First-principles data

| Formula | Symmetry | System | Functional | Remark | Result |
|---|---|---|---|---|---|
| CdZr2N | No. 166 | on the lattice of MgZr2N | r2SCAN meta-GGA | - | N(E) within ~0.2 eV of EF 0.554 states/eV per atom; average vF 4.017 10⁵ m/s; Drude ħω_p (rms average over x, y and z) 4.034 eV; unscreened plasma energy in the basal plane 4.253 eV; ωp ∥ c 3.553 eV; ρ0λ averaged over transport directions 14.30 10⁻¹⁶ Ω m² |
| ReIn | No. 191 | - | SCAN+rVV10 | - | N(E) within ~0.2 eV of EF 0.335 states/eV per atom |
| LaGaAsF | No. 129 | - | r2SCAN+SOC | - | N(E) within ~0.2 eV of EF 0.428 states/eV per atom |
| Fe2Pd3Zn | No. 123 | - | DFT (PBEsol) | - | N(E) within ~0.2 eV of EF 0.540 states/eV per atom; spin polarisation in the vicinity of the Fermi level -50.11 %; polycrystalline shear modulus in the Voigt-Reuss-Hill approximation 80.44 GPa; Young's modulus E in the Hill approximation 210.6 GPa; C11 315.3 GPa; C12 85.14 GPa |
| PtF3 | No. 167 | - | HSE06 hybrid DFT | doubtful: it relaxed to a cell whose proportions differ from the given one's by over 8% | N(E) within ~0.2 eV of EF 0.334 states/eV per atom |
| VNbP2 | No. 164 | - | r2SCAN meta-GGA | - | N(E) within ~0.2 eV of EF 0.548 states/eV per atom; average vF 2.692 10⁵ m/s; Drude ħω_p (rms average over x, y and z) 3.288 eV; unscreened plasma energy in the basal plane 3.299 eV; ωp ∥ c 3.266 eV; ρ0λ averaged over transport directions 15.73 10⁻¹⁶ Ω m² |
| HfZrSe2Te2 | No. 164 | -1% biaxial strain in the (0001) plane | HSE06+D3(BJ) | - | N(E) within ~0.2 eV of EF 0.186 states/eV per atom; strain energy 1.982 meV per atom; mean in-plane stress σ∥ (positive = tensile) -1.326 GPa |
| Cr2Mn3Al | No. 123 | at 20 GPa | WC | - | N(E) within ~0.2 eV of EF 0.639 states/eV per atom |